DFT results

DFT-r2SCAN run on Pt8Sn in I4/mmm finished: average volume per atom = 15.7 Å³ per atom
DFT-PBEsol run on In2AlAs3 in P-3m1 finished: lowest q = 0 optical phonon frequency ν_opt (minus sign if imaginary) = 58.21 cm^-1
DFT-r2SCAN run on K3MoSe4 in I-43m, on the lattice of K3MoS4 finished: density of states N(E) averaged over approximately EF ± 0.2 eV = 0.421 states/eV per atom, spin polarization near the Fermi level = 99.94 %, largest local spin magnetic moment μ_spin = 0.851 Bohr magnetons
DFT-PBEsol run on Ge2 Mn1 Ni1 Sr1 in F222, orthorhombic, I-4m2 ordering finished: density of states N(E) averaged over approximately EF ± 0.4 eV = 0.657 states/eV per atom, spin polarization near the Fermi level = 7.32 %, largest local spin magnetic moment μ_spin = 2.773 Bohr magnetons
HSE06+D3(BJ) run on C2H4O2SSe in Pc, at 4.5 GPa finished: theoretical direct band gap = 4.279 eV, hole conductivity effective mass (directional harmonic mean) = 1.144 m₀
DFT (LDA) run on Al1 Nb3 Ru4 in R-3m, rhombohedral (remark: doubtful: it includes the strain energy of another functional's geometry) finished: formation enthalpy = -0.35 eV per atom
DFT-HSE06 run on Hg1 Li1 P1 S4 in I-4, tetragonal finished: average electron effective mass = 0.47 m₀
DFT-PBEsol run on Ag2 Al1 Ti1 in Fm-3m, cubic (remark: without LO-TO splitting) finished: highest optical phonon frequency at Γ = 232 cm^-1
DFT-PBEsol run on Al1 Ca2 Sn3 Zn4 in C222, orthorhombic finished: formation enthalpy = -0.30 eV per atom
DFT-PBEsol run on Co1 Fe6 Ni3 in P4mm, tetragonal finished: average volume per atom = 10.8 Å³ per atom
EAM (force field) run on Cu2 Fe1 Ni1 in P4mm, tetragonal finished: G_VRH = 51.67 GPa, modulus of elasticity (Hill average) = 137.8 GPa, C11 = 239.8 GPa, C12 = 55.96 GPa, C13 = 121.2 GPa, C33 = 164.4 GPa
DFT-r2SCAN run on Dy1 Na1 O2 in R-3m, rhombohedral finished: average vF = 0.630 10⁵ m/s, spin polarization near the Fermi level = -100 %, largest local spin magnetic moment μ_spin = 4.814 Bohr magnetons
DFT-HSE06 run on As2 Au2 Ba1 Mg1 in P-3m1, trigonal finished: theoretical Eg = 0.00 eV
DFT-PBEsol run on Cu2 Gd1 O4 in I4_1/a, tetragonal (remark: without LO-TO splitting) finished: highest optical phonon frequency at Γ = 624 cm^-1
PET-OMat-S (machine-learned potential) run on Ge2 La1 Ni2 Ti1 in P-3m1, trigonal, +1% equibiaxial strain in (0001) finished: average volume per atom = 17.8 Å³ per atom
DFT-PBEsol run on W2AuAl in I4/mmm (remark: without LO-TO splitting) finished: highest optical phonon frequency at Γ = 286 cm^-1